Calculated properties

rVV10 gives C10H6Se2 [P-1, triclinic] a m_e* of 1.33 m0.
HSE06+D3 gives ordered W0.25Mo0.75Se2 [P-6m2, hexagonal] (-3% biaxial strain in the (0001) plane) a m_e* of 0.43 m0.
OFR2 predicts that InAl3As2P2 [P3m1] (-1% uniaxial strain along [11-20]) has a m_e* of 0.37 m0.
mBJ gives MoBiF6 [R-3, rhombohedral] a m_e* of 0.97 m0.
r²SCAN predicts that CaIrO3-type alumina [Cmcm, orthorhombic] has a m_e* of 0.38 m0.
HSE predicts that USnO4 [I4_1/amd, tetragonal] (remark: doubtful) has a m_e* of 6.73 m0.
rVV10 predicts that CH4N2Te [P21212] has a m_e* of 1.21 m0.
GGA-PBEsol gives PbBiPO6 [P312, trigonal] a m_e* of 0.32 m0.
vdW-DF predicts that Rb2SnClBr5 [I4mm, tetragonal] has a m_e* of 0.38 m0.
AK13 gives Ca3HfSnO7 [I4mm, tetragonal] a m_e* of 0.66 m0.
rev-vdW-DF2 predicts that nitrogen [P6_3/mmc, hexagonal] (at 1.5 GPa) has a m_e* of 1.45 m0.
GFN1-xTB (tight binding) gives SnSi5C6 [R3, rhombohedral] (-2% uniaxial strain along [0001]) a m_e* of 0.61 m0.
GGA-PBEsol gives In4Ga2AlP7 [R3m] (+1% uniaxial strain along [1-100], other dimensions held) a m_e* of 0.09 m0.
rVV10 predicts that C3H6N8O6 [P-1, triclinic] (at 1 GPa) (remark: doubtful) has a m_e* of 8.91 m0.
SCAN predicts that ScLiO2 [P63/mmc] has a m_e* of 0.60 m0.
DFT-LDA gives A-type yttrium oxide a m_e* of 0.77 m0.